First-principles data

the CoPt4Ni (110) surface [P4/mmm] (7.7 Å thick film) was studied in AM05, where its net magnetic moment equals 0.6 μB per atom.